Simulation summary

P42/nmc ZrO2 containing 3.12 cation% Gd, 3.12 cation% Sc and compensating vacancies on 1.56% of O sites, relaxed lattice parameters and positions (zero stress), one Zr30GdScO63 SQS, no configurational averaging / r2SCAN+rVV10 (remark: not checked against measurements) / shortest lattice parameter of the pseudocubic cell 5.092 Å / bpc (apc ≤ bpc ≤ cpc) 5.092 Å / length of the longest pseudocubic cell edge 5.188 Å
Si-doped m-ZrO2 (P21/c), 6.25 cat% Si, 0% biaxial strain relative to the polar phase's (001) plane, lowest-energy orientation for this phase, one Zr30Si2O64 SQS cell / r2SCAN+rVV10 (remark: not checked against measurements) / shortest lattice parameter of the pseudocubic cell 5.049 Å / bpc (apc ≤ bpc ≤ cpc) 5.306 Å / length of the longest pseudocubic cell edge 5.374 Å
monoclinic (P21/c) Hf0.5Zr0.5O2 with Gd on 12.5% and Ge on 6.25% of cation sites and compensating vacancies on 3.12% of O sites, relaxed lattice parameters and positions (zero stress), one Hf13Zr13Gd4Ge2O62 SQS, no configurational averaging / LDA (remark: not checked against measurements) / shortest lattice parameter of the pseudocubic cell 5.122 Å / bpc (apc ≤ bpc ≤ cpc) 5.168 Å / length of the longest pseudocubic cell edge 5.225 Å
monoclinic (P21/c) Hf0.5Zr0.5O2 with La on 6.25% and Ga on 6.25% of cation sites and compensating vacancies on 3.12% of O sites, relaxed lattice parameters and positions (zero stress), one Hf14Zr14La2Ga2O62 SQS, no configurational averaging / LDA (remark: not checked against measurements) / shortest lattice parameter of the pseudocubic cell 5.080 Å / bpc (apc ≤ bpc ≤ cpc) 5.155 Å / length of the longest pseudocubic cell edge 5.235 Å
antipolar o-ZrO2 (Pbca) with 3.12% Ba cation substitution compensated by 1.56% vacancies on the O sublattice, +2% biaxial strain relative to the polar phase's (001) plane, lowest-energy orientation for this phase, one Zr31BaO63 SQS cell / r2SCAN+rVV10 (remark: not checked against measurements) / shortest lattice parameter of the pseudocubic cell 4.968 Å / bpc (apc ≤ bpc ≤ cpc) 5.164 Å / length of the longest pseudocubic cell edge 5.397 Å
tetragonal (P42/nmc) ZrO2 with La on 6.25% of the cation sites and compensating vacancies on 1.56% of the O sites, clamped to the polar phase's (111) plane at -2% biaxial strain, in its own lowest orientation, one quasi-random Zr30La2O63 cell / LDA (remark: not checked against measurements) / shortest lattice parameter of the pseudocubic cell 5.053 Å / bpc (apc ≤ bpc ≤ cpc) 5.059 Å / length of the longest pseudocubic cell edge 5.134 Å
t-phase HfO2 (P42/nmc) with 6.25% La (cation-site basis) and 1.56% compensating O vacancies (O-site basis), +2% biaxial strain relative to the polar phase's (111) plane, lowest-energy orientation for this phase, one Hf30La2O63 SQS cell / PBEsol (remark: not checked against measurements; the tetragonal cell is distorted, and is tetragonal only on average) / shortest lattice parameter of the pseudocubic cell 5.118 Å / bpc (apc ≤ bpc ≤ cpc) 5.141 Å / length of the longest pseudocubic cell edge 5.210 Å
tetragonal (P42/nmc) HfO2 with Ca on 6.25% of the cation sites and Mo on 6.25% of the cation sites, stress-free, one quasi-random Hf28Ca2Mo2O64 cell / LDA (remark: not checked against measurements; the tetragonal cell is distorted, and is tetragonal only on average) / shortest lattice parameter of the pseudocubic cell 5.030 Å / bpc (apc ≤ bpc ≤ cpc) 5.052 Å / length of the longest pseudocubic cell edge 5.106 Å
monoclinic (P21/c) Hf0.5Zr0.5O2 with Cd on 6.25% of the cation sites and compensating vacancies on 3.12% of the O sites, stress-free, one quasi-random Hf15Zr15Cd2O62 cell / PBEsol (remark: not checked against measurements) / shortest lattice parameter of the pseudocubic cell 5.124 Å / bpc (apc ≤ bpc ≤ cpc) 5.201 Å / length of the longest pseudocubic cell edge 5.301 Å
tetragonal (P42/nmc) HfO2 with Te on 12.5% of the cation sites, stress-free, one quasi-random Hf28Te4O64 cell / r2SCAN+rVV10 (remark: not checked against measurements; the tetragonal cell is distorted, and is tetragonal only on average) / shortest lattice parameter of the pseudocubic cell 5.096 Å / bpc (apc ≤ bpc ≤ cpc) 5.141 Å / length of the longest pseudocubic cell edge 5.260 Å
tetragonal (P42/nmc) HfO2 doped with 37.5 at.% Sn (cation basis), relaxed lattice parameters and positions (zero stress), one Hf20Sn12O64 SQS, no configurational averaging / PBEsol (remark: not checked against measurements; the tetragonal cell is distorted, and is tetragonal only on average) / shortest lattice parameter of the pseudocubic cell 5.042 Å / bpc (apc ≤ bpc ≤ cpc) 5.088 Å / length of the longest pseudocubic cell edge 5.283 Å
tetragonal (P42/nmc) Hf0.5Zr0.5O2 with Sb on 12.5% of the cation sites and compensating vacancies on 3.12% of the O sites, stress-free, one quasi-random Hf14Zr14Sb4O62 cell / r2SCAN (remark: not checked against measurements; the tetragonal cell is distorted, and is tetragonal only on average) / shortest lattice parameter of the pseudocubic cell 5.091 Å / bpc (apc ≤ bpc ≤ cpc) 5.130 Å / length of the longest pseudocubic cell edge 5.257 Å
polar o-ZrO2 with 3.12% of the cations replaced by Ca and 1.56% of the O sites left vacant as compensation, +3% biaxial strain relative to the polar phase's (111) plane, lowest-energy orientation for this phase, one Zr31CaO63 SQS cell / r2SCAN (remark: not checked against measurements) / shortest lattice parameter of the pseudocubic cell 5.141 Å / bpc (apc ≤ bpc ≤ cpc) 5.156 Å / length of the longest pseudocubic cell edge 5.352 Å
baddeleyite-type (P21/c) HfO2 with 3.12% of O sites left empty and no charge compensation of the vacancies, constrained to polar-phase (111) (ε_biaxial = 0%), own most stable orientation, Hf32O62 per cell / r2SCAN+rVV10 (remark: not checked against measurements; the monoclinic phase is strongly distorted) / shortest lattice parameter of the pseudocubic cell 5.048 Å / bpc (apc ≤ bpc ≤ cpc) 5.160 Å / length of the longest pseudocubic cell edge 5.366 Å
tetragonal (P42/nmc) ZrO2 with Ge on 6.25% of the cation sites, the dopants occupying adjacent cation planes in turn, normal to the c axis of the polar phase, fully relaxed Zr30Ge2O64 supercell / r2SCAN+rVV10 (remark: not checked against measurements) / shortest lattice parameter of the pseudocubic cell 5.064 Å / bpc (apc ≤ bpc ≤ cpc) 5.076 Å / length of the longest pseudocubic cell edge 5.195 Å
antipolar orthorhombic (Pbca) ZrO2 with Sr on 3.12% of the cation sites and compensating vacancies on 1.56% of the O sites, clamped to the polar phase's (001) plane at -1% biaxial strain, in its own lowest orientation, one quasi-random Zr31SrO63 cell / LDA (remark: not checked against measurements) / shortest lattice parameter of the pseudocubic cell 4.971 Å / bpc (apc ≤ bpc ≤ cpc) 5.084 Å / length of the longest pseudocubic cell edge 5.170 Å
monoclinic (P21/c) Hf0.25Zr0.75O2 with uncompensated vacancies on 6.25% of the O sites, stress-free, one quasi-random Zr24Hf8O60 cell / LDA (remark: not checked against measurements) / shortest lattice parameter of the pseudocubic cell 5.056 Å / bpc (apc ≤ bpc ≤ cpc) 5.176 Å / length of the longest pseudocubic cell edge 5.197 Å
antipolar o-Hf0.5Zr0.5O2 (Pbca) with 18.8% Y cation substitution compensated by 4.69% vacancies on the O sublattice, relaxed lattice parameters and positions (zero stress), one Hf13Zr13Y6O61 SQS, no configurational averaging / LDA (remark: the antipolar phase is strongly distorted; a more distorted form of the stress-free antipolar phase is lower) / shortest lattice parameter of the pseudocubic cell 5.052 Å / bpc (apc ≤ bpc ≤ cpc) 5.093 Å / length of the longest pseudocubic cell edge 5.165 Å
oxygen-deficient Hf0.5Zr0.5O2 in the antipolar Pbca phase, with 1.56% of oxygen sites empty and no charge compensation, relaxed lattice parameters and positions (zero stress), one Hf16Zr16O63 SQS, no configurational averaging / LDA (remark: not checked against measurements) / shortest lattice parameter of the pseudocubic cell 4.968 Å / bpc (apc ≤ bpc ≤ cpc) 5.006 Å / length of the longest pseudocubic cell edge 5.194 Å
tetragonal (P42/nmc) phase of HfO2 with cation-site Ta on 6.25% of cation sites and anion-site N on 3.12% of anion sites, relaxed lattice parameters and positions (zero stress), one Hf30Ta2O62N2 SQS, no configurational averaging / LDA (remark: not checked against measurements; the tetragonal cell is distorted, and is tetragonal only on average) / shortest lattice parameter of the pseudocubic cell 5.003 Å / bpc (apc ≤ bpc ≤ cpc) 5.027 Å / length of the longest pseudocubic cell edge 5.127 Å
(Sc, Ta) co-doped monoclinic ZrO2 (P21/c) with 6.25% Sc and 6.25% Ta on the cation sites, relaxed lattice parameters and positions (zero stress), one Zr28Sc2Ta2O64 SQS, no configurational averaging / HSE06 (remark: not checked against measurements) / shortest lattice parameter of the pseudocubic cell 5.135 Å / bpc (apc ≤ bpc ≤ cpc) 5.182 Å / length of the longest pseudocubic cell edge 5.311 Å
antipolar orthorhombic (Pbca) ZrO2 with Y on 6.25% of the cation sites and compensating vacancies on 1.56% of the O sites, with the dopants filling adjacent cation planes in turn, normal to the polar phase's b axis, fully relaxed Zr30Y2O63 supercell / LDA / shortest lattice parameter of the pseudocubic cell 5.003 Å / bpc (apc ≤ bpc ≤ cpc) 5.056 Å / length of the longest pseudocubic cell edge 5.221 Å
P21/c Hf0.5Zr0.5O2 with 3.12% of the cations replaced by Sr, charge-balanced by O vacancies at 1.56% site concentration, relaxed lattice parameters and positions (zero stress), one Zr16Hf15SrO63 SQS, no configurational averaging / LDA (remark: not checked against measurements) / shortest lattice parameter of the pseudocubic cell 5.079 Å / bpc (apc ≤ bpc ≤ cpc) 5.174 Å / length of the longest pseudocubic cell edge 5.241 Å
antipolar o-HfO2 (Pbca) with 6.25% Ni cation substitution compensated by 3.12% vacancies on the O sublattice, relaxed lattice parameters and positions (zero stress), one Hf30Ni2O62 SQS, no configurational averaging / r2SCAN (remark: not checked against measurements) / shortest lattice parameter of the pseudocubic cell 4.998 Å / bpc (apc ≤ bpc ≤ cpc) 5.078 Å / length of the longest pseudocubic cell edge 5.211 Å
monoclinic (P21/c) Hf0.5Zr0.5O2 with Y on 6.25% and Ga on 6.25% of cation sites and compensating vacancies on 3.12% of O sites, relaxed lattice parameters and positions (zero stress), one Hf14Zr14Y2Ga2O62 SQS, no configurational averaging / r2SCAN (remark: not checked against measurements) / shortest lattice parameter of the pseudocubic cell 5.153 Å / bpc (apc ≤ bpc ≤ cpc) 5.186 Å / length of the longest pseudocubic cell edge 5.320 Å
(Si, Ce)-codoped t-HfO2 (P42/nmc) with dopants on 6.25% and 6.25% of cation sites, respectively, relaxed lattice parameters and positions (zero stress), one Hf28Si2Ce2O64 SQS, no configurational averaging / HSE06 (remark: not checked against measurements; the tetragonal cell is distorted, and is tetragonal only on average) / shortest lattice parameter of the pseudocubic cell 5.059 Å / bpc (apc ≤ bpc ≤ cpc) 5.067 Å / length of the longest pseudocubic cell edge 5.279 Å
antipolar o-Hf0.5Zr0.5O2 (Pbca) with 6.25% Cr cation substitution compensated by 1.56% vacancies on the O sublattice, relaxed lattice parameters and positions (zero stress), one Hf15Zr15Cr2O63 SQS, no configurational averaging / LDA (remark: not checked against measurements) / shortest lattice parameter of the pseudocubic cell 4.966 Å / bpc (apc ≤ bpc ≤ cpc) 5.003 Å / length of the longest pseudocubic cell edge 5.162 Å
m-ZrO2 (P21/c), epitaxially strained to the (001) plane of the polar phase at +1% biaxial strain, in its own lowest-energy orientation / r2SCAN (remark: not checked against measurements) / shortest lattice parameter of the pseudocubic cell 5.123 Å / bpc (apc ≤ bpc ≤ cpc) 5.272 Å / length of the longest pseudocubic cell edge 5.339 Å
antipolar orthorhombic (Pbca) ZrO2 with Gd on 6.25% of the cation sites and compensating vacancies on 1.56% of the O sites, clamped to the polar phase's (001) plane at +2% biaxial strain, in its own lowest orientation, one quasi-random Zr30Gd2O63 cell / PBEsol (remark: not checked against measurements) / shortest lattice parameter of the pseudocubic cell 4.965 Å / bpc (apc ≤ bpc ≤ cpc) 5.178 Å / length of the longest pseudocubic cell edge 5.368 Å
(Ca, Nb)-codoped t-HfO2 (P42/nmc) with dopants on 3.12% and 6.25% of cation sites, respectively, relaxed lattice parameters and positions (zero stress), one Hf29Nb2CaO64 SQS, no configurational averaging / PBEsol (remark: not checked against measurements; the tetragonal cell is distorted, and is tetragonal only on average) / shortest lattice parameter of the pseudocubic cell 5.070 Å / bpc (apc ≤ bpc ≤ cpc) 5.078 Å / length of the longest pseudocubic cell edge 5.134 Å
antipolar orthorhombic (Pbca) ZrO2 with La on 18.8% of the cation sites and compensating vacancies on 4.69% of the O sites, stress-free, one quasi-random Zr26La6O61 cell / r2SCAN+rVV10 (remark: not checked against measurements) / shortest lattice parameter of the pseudocubic cell 5.173 Å / bpc (apc ≤ bpc ≤ cpc) 5.199 Å / length of the longest pseudocubic cell edge 5.304 Å
monoclinic (P21/c) Hf0.5Zr0.5O2 with Dy on 18.8% of the cation sites and compensating vacancies on 4.69% of the O sites, stress-free, one quasi-random Hf13Zr13Dy6O61 cell / LDA (remark: not checked against measurements) / shortest lattice parameter of the pseudocubic cell 5.142 Å / bpc (apc ≤ bpc ≤ cpc) 5.175 Å / length of the longest pseudocubic cell edge 5.273 Å